## V2Sc2AsP3O16 in Cm, #8, spin-paired calculation
DFT (r2SCAN) results
energy relative to the ferromagnetically initialized configuration: 1358 meV per V atom

## SnVHfS6 in P3m1, #156, spin-paired calculation
r2SCAN+D3(BJ) results
remark: doubtful: it includes the strain energy of another functional's geometry
energy relative to the ferromagnetically initialized configuration: 304.1 meV per V atom

## V4Se7S in P3m1, #156, spin-paired calculation
optB88-vdW results
remark: doubtful: it includes the strain energy of another functional's geometry
energy relative to the ferromagnetically initialized configuration: 19.46 meV per V atom

## VSrF6 in R-3m, #166, (0001)-layered antiferromagnetic order
DFT (r2SCAN) results
remark: doubtful: it includes the strain energy of another functional's geometry
energy relative to the ferromagnetically initialized configuration: -0.17 meV per V atom

## Pt2V2S6TeSe in P1, #1, (001)-layered antiferromagnetic order
DFT (r2SCAN) results
remark: doubtful: it includes the strain energy of another functional's geometry
energy relative to the ferromagnetically initialized configuration: 70.59 meV per V atom

## Sn2VHfS8 in P3m1, #156, spin-paired calculation
r2SCAN+D3(BJ) results
remark: doubtful: it includes the strain energy of another functional's geometry
energy relative to the ferromagnetically initialized configuration: 346.4 meV per V atom

## VPt2S6 in R-3, spins alternating (0001) planes
HISS results
remark: doubtful: it includes the strain energy of another functional's geometry
energy relative to the ferromagnetically initialized configuration: -29.65 meV per V atom

## Sn2V2S3Se5 in P3m1, #156, spin-paired calculation
DFT (LDA) results
remark: doubtful: it includes the strain energy of another functional's geometry
energy relative to the ferromagnetically initialized configuration: 53.37 meV per V atom

## Nb3V3Ge2Si in P-62m, #189, spin-paired calculation
AM05 results
remark: doubtful: it includes the strain energy of another functional's geometry
energy relative to the ferromagnetically initialized configuration: -8.71 meV per V atom

## PtVNb2 in P42/mmc, #131, (100)-layered antiferromagnetic order
DFT (r2SCAN) results
remark: doubtful: it includes the strain energy of another functional's geometry
energy relative to the ferromagnetically initialized configuration: 13.82 meV per V atom

## VSe2 (vanadium diselenide) in P-3m1, #164, spin-paired calculation
MS-PBEl results
remark: doubtful: it includes the strain energy of another functional's geometry
energy relative to the ferromagnetically initialized configuration: 102.0 meV per V atom

## Ba3V2O7 in I4/mmm, no spin
DFT-PBEsol results
remark: doubtful: the differences between the cells may be largely numerical noise or rounding
energy relative to the ferromagnetically initialized configuration: 2.34 meV per V atom

## ZnV3 in Pm-3m, #221, spin-paired calculation
optB88-vdW results
remark: doubtful: it includes the strain energy of another functional's geometry
energy relative to the ferromagnetically initialized configuration: 0.74 meV per V atom

## VSeS in Pm, #6, spin-paired calculation
vdW-DF-C09 results
remark: doubtful: it includes the strain energy of another functional's geometry
energy relative to the ferromagnetically initialized configuration: 5.54 meV per V atom

## VAu2BaSe4 in I222, #23, (110)-layered antiferromagnetic order
hybrid DFT (HSE06) results
remark: doubtful: it includes the strain energy of another functional's geometry
energy relative to the ferromagnetically initialized configuration: -2.88 meV per V atom

## K2VBr6 in Fm-3m, no spin
mBEEF results
remark: doubtful: it includes the strain energy of another functional's geometry
energy relative to the ferromagnetically initialized configuration: 443.3 meV per V atom